DFT results

Within GGA-PBE, a (111) slab of titanium hydride (TiH2) (thickness ~10 Å, Cl replacing the outermost H atoms) is found to have a workfunction of 3.81 eV.
A (110)-oriented surface of orthorhombic Ni2AlSb (#25) (9.6 Å thick film) was studied in GGA-PBE, where its workfunction equals 4.42 eV.
The (100) surface of TiRuO4 (P-421m) (4.6 Å film) was studied in GGA-PBEsol, where its workfunction equals 6.18 eV.
Within GGA-PBEsol, the (100) surface of Pd2GeSi (P21) (9.9 Å film) is found to have a workfunction of 4.59 eV.
A (010) slab of Zn2Al3 (thickness ≈ 14 Å, indexed as {110} in the underlying cubic cell, Sn substituted for the outermost Al) was studied in GGA-PBEsol, where its workfunction equals 4.03 eV.
A (001)-oriented surface of CrB-type tantalum monoboride (9.4 Å thick film) was studied in GGA-PBE, where its workfunction equals 3.58 eV. Experimentally, TaB (Cmcm) has a work function of 2.9 eV.
Within r²SCAN, a (110) film of Mg2Pb (about 10 Å thick, with Cd for the outermost Pb) is found to have a workfunction of 3.84 eV.
A (001)-oriented surface of B20 AuBe (4.7 Å thick film) was studied in PBEsol+D3(BJ), where its workfunction equals 3.94 eV.